Simulation summary

scalar-relativistic r²SCAN gives the isolated neutral V–Re diatomic system (lowest electronic state found) a HOMO energy at 0.3 Å of -5.30 eV, a HOMO energy at 0.35 Å of -5.21 eV, a HOMO energy at 0.4 Å of -5.45 eV, a HOMO energy at 0.45 Å of -2.71 eV, a HOMO energy at 0.5 Å of -3.03 eV and a HOMO energy at 0.6 Å of -2.92 eV.
r²SCAN+rVV10 predicts that the reaction [C5H14NSi]* + GaMe3 → Me* + [C5H14NSi]GaMe2* (GaMe3 = trimethylgallium) at a full inhibitor layer of (dimethylamino)trimethylsilane (bound by SiMe3(NMe2) → SiC5H14N* + ½ H2; 2.0 per nm²) on Mo(110) (clean surface) (1.54 nm² cell) (remark: not checked against measurements) has an adsorbed-product state energy with respect to the isolated reactants of 0.15 eV.
r²SCAN+rVV10 predicts that a shorted capacitor of wurtzite Al0.75Sc0.25N (0001) between Si-ended NiSi2(111) electrodes (8 cation planes thick, ordered alloy with zigzag chains of the rarer cation, fluorite-type NiSi2 strained to fit the film, abrupt single-domain model) (remark: not checked against measurements) has a principal strain ε$_{min}$ of the electrode constrained to the film lattice (negative if compressive) of -2.5 % and a major principal strain imposed on the electrode to fit the film (positive in tension) of -1.8 %.
r²SCAN + harmonic transition-state theory predicts that V_O defect in the interface region of a-Al$_{2}$O$_{3}$ on a-In$_{3}$GaZn$_{2}$O$_{8}$ (2.4 Å into the amorphous In3GaZn2O8 from interface 2, total charge 0, reaction: the O vacancy + H2 → 2 H on its cations) (remark: one path at one site in one model; only H's modes are counted; no tunnelling; not checked against measurements) has a k$_{f}$,H/k$_{f}$,D at 125 °C of 4.8, a k$_{f}$,H/k$_{f}$,D at 400 °C of 2.9, a factor by which the reverse reaction is faster with hydrogen than with deuterium at 125 °C of 2.7 and a factor by which the reverse reaction is faster with hydrogen than with deuterium at 400 °C of 1.9.